Simulation summary

r²SCAN+rVV10 with independent particles and HSE06's gap run on GeSiS4 (I-4) finished: νd = 18.0, spread of the absorption onset energy E_onset between polarisations = 0.04 eV, high-frequency dielectric constant ε∞ in the independent-particle approximation = 5.45, maximum theoretical power conversion efficiency (PCE) of a solar absorber layer 500 nm thick = 0.1 %, abs. coeff. (589 nm) = 0.00 per μm
full matrix elements in PBEsol, on HSE06's bands run on chalcopyrite BeSiAs2 finished: hole mobility μh (full matrix elements) = 650 cm² V⁻¹ s⁻¹
DFT-r2SCAN run on Ba1 La2 Ru1 (No. 166) finished: E_form = -0.2 eV atom⁻¹
r²SCAN+rVV10 run on Cd1 S1 Te4 Zn4 (No. 44) finished: bulk modulus K = 54 GPa
r²SCAN, at 300 K with vibrations run on Ga3 La1 O7 Sr1 (No. 35) finished: equilibrium volume at room temperature (r2SCAN + phonons) = 14.57 Å³/atom
DFT-r2SCAN run on Hf1 In2 O5 (No. 62) finished: LTC in the direction of easiest heat flow at room temperature from the phonon Boltzmann equation at the r2SCAN level = 2.80 W/(m·K)
r²SCAN+U run on Co6 O24 P7 (No. 11) finished: bulk modulus K = 100 GPa
DFT-r2SCAN run on Al2 Zn1 Zr1 (No. 123) finished: modulus of rigidity = 86 GPa, E = 205 GPa
DFT-r2SCAN run on Ba1 Ga1 O7 Y1 Zn3 (No. 186) finished: high-frequency dielectric constant = 3.77, lowest Γ-point optical vibrational wavenumber = -63 cm-1, highest optical phonon frequency for q → 0 including the nonanalytic term = 685 cm-1
DFT-r2SCAN run on K2Dy(CO3)(PO4) (P21/m), (010) surface (remark: perhaps lowered by a distortion) finished: surface energy per unit area = 0.4 J/m²
DFT-r2SCAN run on Ag8 Al4 Sr1(111) surface (No. 139) finished: surface energy per unit area = 1.0 J/m²
DFT-r2SCAN run on calcium selenite (No. 148) finished: mass density = 3.43 g cm⁻³, formation energy ΔEcp relative to the most competing phases = 15 meV atom⁻¹, E_coh per atom = 4.65 eV atom⁻¹